Relaxed structures from a DFT study of a free-standing 0.39 nm thick (111) film of HfN (Fm-3m); 3 atomic layers, both faces Hf-terminated

They can include metastable forms, forms that only their symmetry keeps from distorting, and reference structures, such as a clean host or a free molecule. Many lattices were held, and may come from another functional.

A film (2 Hf and 1 N atoms), relaxed in PBEsol:
3
Lattice="3.1866 0 0 1.5933 2.7597 0 0 0 17.6" pbc="T T F"
Hf 1.593 0.92 7.571
N 3.187 1.84 8.8
Hf 0 0 10.029

A film (2 Hf and 1 N atoms), relaxed in r2SCAN:
3
Lattice="3.1866 0 0 1.5933 2.7597 0 0 0 17.6" pbc="T T F"
Hf 1.593 0.92 7.553
N 3.187 1.84 8.8
Hf 0 0 10.047

A film (2 Hf and 1 N atoms, net moment 1 μB), relaxed in r2SCAN:
3
Lattice="3.1866 0 0 1.5933 2.7597 0 0 0 17.6" pbc="T T F"
Hf 1.593 0.92 7.556
N 3.187 1.84 8.8
Hf 0 0 10.044
